formula & symmetry & system & method & remark & result \\
\hline
ruthenium (11$\bar{2}$2) surface & P6$_{3}$/mmc & slab t = 16.0 Å, (1×1) relaxed, layer spacing at cut d = 1.14 Å, Ru site 0.99 Å below top atom & r2SCAN & - & outward displacement from the ideal bulk position 0.01 Å; in-plane displacement from the bulk position 0.02 Å; net Bader charge -0.03 e; nearest-neighbor Ru-Ru distance 2.61 Å \\
reaction Cu(cyclo[CH2CH2CHCHCH2CHCHCH])(hfac)* → Cu(hfac)* + cyclo[CH2CH2CHCHCH2CHCHCH]* on Al/Cu-terminated η2-CuAl(001) (axes b < c < a) & - & hfac: hexafluoroacetylacetonate & RPBE//rev-vdW-DF2 & close to its periodic image, so may depend on the cell's size; no saddle, and the path may rise further & forward barrier on the proposed reaction coordinate, measured from the adsorbed reactant 0.08 eV \\